- loss of neutral TiCl₃ on electron ionization of gaseous TiCl₃(OAc) to leave a rearranged OAc⁺ cation and 2 free electrons: B2GP-PLYP-D3(BJ)//ωB97X-D3(BJ) (remark: not checked against measurements) thermochemical threshold energy at 0 K 11.83 eV
- gas-phase dissociative ionization e⁻ + Al(MeCp)Me → Al(MeCp)⁺ + CH3 + 2 e⁻: CCSD(T)//ωB97X-D3(BJ) (remark: not checked against measurements) thermochemical threshold energy at 0 K 8.52 eV
- the gas-phase dissociative ionization e⁻ + CuCp(thf) → CuCp + THF⁺ + 2 e⁻, thf: tetrahydrofuran: B2GP-PLYP-D3(BJ)//ωB97X-D3(BJ) (remark: not checked against measurements) thermochemical threshold energy at 0 K 10.50 eV
- dissociative electron capture by gaseous VOCl₃ to give VOCl₂ + Cl⁻: PBE0-D3(BJ)//ωB97X-D3(BJ) (remark: not checked against measurements) thermochemical threshold energy at 0 K -0.30 eV
- gas-phase ion-pair formation e⁻ + SiF2(SMe) → SiF2⁺ + SMe⁻ + e⁻: CCSD(T)//ωB97X-D3(BJ) (remark: not checked against measurements) thermochemical threshold energy at 0 K 10.56 eV
- reaction BH₂(SiH₃)(g) + e⁻ → BH₂⁺(g) + SiH₃(g) + 2e⁻: ωB97M-V//ωB97X-D3(BJ) (remark: not checked against measurements) thermochemical threshold energy at 0 K 11.88 eV
- gas-phase ion-pair formation e⁻ + GeMe(CF3) → GeMe⁺ + CF3⁻ + e⁻: ωB97M-V//ωB97X-D3(BJ) (remark: not checked against measurements) thermochemical threshold energy at 0 K 7.92 eV
- gas-phase dissociative electron attachment e⁻ + GeCl3(OtBu) → GeCl3⁻ + OtBu: B2GP-PLYP-D3(BJ)//ωB97X-D3(BJ) (remark: not checked against measurements) thermochemical threshold energy at 0 K 0.01 eV
- dissociative electron capture by gaseous In(OAc)₂ to form the In(OAc)⁻ anion and neutral OAc: PBE0-D3(BJ)//ωB97X-D3(BJ) (remark: not checked against measurements) thermochemical threshold energy at 0 K 1.70 eV
- dissociative electron capture by gaseous MnCl(CO) to form the MnCl⁻ anion and neutral CO: CCSD(T)//ωB97X-D3(BJ) (remark: not checked against measurements; spin-contaminated) thermochemical threshold energy at 0 K -1.03 eV
- the gas-phase dissociative electron attachment e⁻ + InH(NMe2)2 → InH(NMe2) + NMe2⁻: r²SCAN-D4//ωB97X-D3(BJ) (remark: not checked against measurements) thermochemical threshold energy at 0 K 1.78 eV
- gas-phase dissociative ionization e⁻ + Hf(NMe2)2(OH) → Hf(NMe2)(OH)⁺ + NMe2 + 2 e⁻: ωB97M-V//ωB97X-D3(BJ) (remark: not checked against measurements) thermochemical threshold energy at 0 K 9.80 eV
- gas-phase dissociative electron attachment e⁻ + GeMe2I → GeMe2⁻ + I: r²SCAN-D4//ωB97X-D3(BJ) (remark: not checked against measurements) thermochemical threshold energy at 0 K 1.45 eV
- gas-phase dissociative electron attachment e⁻ + TiF4(NMe3) → TiF3(NMe3) + F⁻: B2GP-PLYP-D3(BJ)//ωB97X-D3(BJ) (remark: not checked against measurements) thermochemical threshold energy at 0 K 2.02 eV
- the gas-phase dissociative electron attachment e⁻ + 2-C5F8 → CF3CCCF2⁻ + CF3, parent molecule: octafluoro-2-pentyne: B2GP-PLYP-D3(BJ)//ωB97X-D3(BJ) (remark: not checked against measurements) thermochemical threshold energy at 0 K 1.37 eV
- dissociative electron capture by gaseous ZrF₄(CO) to form the ZrF₄⁻ anion and neutral CO: ωB97M-V//ωB97X-D3(BJ) (remark: not checked against measurements) thermochemical threshold energy at 0 K -0.28 eV
- dissociative electron capture by gaseous HfOBr to give HfO + Br⁻: B2GP-PLYP-D3(BJ)//ωB97X-D3(BJ) (remark: not checked against measurements) thermochemical threshold energy at 0 K 0.41 eV
- electron-impact ion-pair formation from gas-phase GeH₂Cl₂ giving GeHCl₂⁺ and H⁻: CCSD(T)//ωB97X-D3(BJ) (remark: not checked against measurements) thermochemical threshold energy at 0 K 10.90 eV
- appearance of Cl⁺ from gaseous TaCl₄(NC₄H₈) under electron impact (co-products: TaCl₃(NC₄H₈) + 2 e⁻), ligand: pyrrolidino: ωB97M-V//ωB97X-D3(BJ) (remark: not checked against measurements) thermochemical threshold energy at 0 K 16.82 eV
- the gas-phase dissociative electron attachment e⁻ + SiH(NCO) → SiH + NCO⁻: ωB97M-V//ωB97X-D3(BJ) (remark: not checked against measurements) thermochemical threshold energy at 0 K 1.27 eV
- dissociative electron capture by gaseous SnH₂(SiH₃) to form the SnH₂⁻ anion and neutral SiH₃: CCSD(T)//ωB97X-D3(BJ) (remark: not checked against measurements) thermochemical threshold energy at 0 K 0.53 eV
- Br-atom loss on electron ionization of gaseous CHClBr₂ (products: CHClBr⁺ + Br + 2 e⁻): ωB97M-V//ωB97X-D3(BJ) thermochemical threshold energy at 0 K 10.58 eV
- the gas-phase dissociative electron attachment e⁻ + CrF3 → CrF2 + F⁻: PBE0-D3(BJ)//ωB97X-D3(BJ) (remark: not checked against measurements) thermochemical threshold energy at 0 K 1.34 eV
- the gas-phase dissociative ionization e⁻ + VMe → V⁺ + CH3 + 2 e⁻: r²SCAN-D4//ωB97X-D3(BJ) (remark: not checked against measurements) thermochemical threshold energy at 0 K 9.11 eV